* Ta3NbGe2C2 [P3m1, no. 156]: DFT-r2SCAN average Bader charge of Ta 1.51 e, average Bader charge of Nb 1.38 e, average Bader charge of Ge -0.98 e, average Bader charge of C -1.97 e
* ScCoIrB2 [I-4m2, no. 119]: DFT-r2SCAN average Bader charge of Sc 1.69 e, average Bader charge of Co -0.05 e, average Bader charge of Ir -1.05 e, average Bader charge of B -0.29 e